Calculated properties

NH4CuPO4·H2O [Pmn2_1, no. 31] by r²SCAN+U+rVV10 => volume magnetization μ0M 0.10 T